Calculated properties

EAM (force field) gives PtCu2Al (#123) (remark: doubtful: it relaxed to a cell whose proportions differ from the given one's by over 8%) a shear modulus (Hill average) of 36.24 GPa, a Young's modulus (Hill average) of 99.24 GPa, an elastic constant C11 of 162.0 GPa, an elastic constant C12 of 105.8 GPa, an elastic constant C13 of 117.2 GPa and an elastic constant C33 of 135.9 GPa.
SevenNet-l3i5 (machine-learned potential) gives MnFe7 (#225) a shear modulus (Hill average) of 62.21 GPa, a Young's modulus (Hill average) of 157.8 GPa, an elastic constant C11 of 128.8 GPa, an elastic constant C12 of 105.8 GPa, an elastic constant C44 of 156.6 GPa and a Poisson's ratio (Hill average) of 0.268.
PET-OMat-S (machine-learned potential) predicts that CrPdFe4 (#216) has a shear modulus (Hill average) of 84.83 GPa, a Young's modulus (Hill average) of 211.7 GPa, an elastic constant C11 of 238.7 GPa, an elastic constant C12 of 90.60 GPa, an elastic constant C44 of 92.87 GPa and a highest zone-centre vibration of the computed cell of 373.9 cm⁻¹.
PET-OMAD-S (machine-learned potential) gives Sc3SnTe2 (#71) a shear modulus (Hill average) of 39.75 GPa, a Young's modulus (Hill average) of 99.67 GPa, a Poisson's ratio (Hill average) of 0.254, a longitudinal speed of sound in a polycrystal of 4.583 km/s, a transverse speed of sound in a polycrystal of 2.632 km/s and an elastic Debye temperature of 299.5 K.